formula & case & method & remark & overall ESR hyperfine broadening from In, Ga and H nuclei (standard deviation σ) [mT] & second-moment width √M_2 of the full In, Ga and H ESR hyperfine envelope omitting the nucleus with the largest share of M_2 [mT] & normalized participation ratio of the spin density (~170-atom cell) \\
\hline
amorphous InGaZnO4 (cooled at 270 K/ps) & O vacancy (charge +1; the missing O was bonded to 2 In and 2 Zn; nearest metals Zn at 1.9 Å, In at 2.2 Å, In at 2.3 Å, Zn at 2.5 Å and Zn at 3.2 Å) & DFT (r2SCAN) & not checked against measurements; a learned potential made the glass; this form is never the stable one in HSE06 & 164.1 & 33.3 & 0.089 \\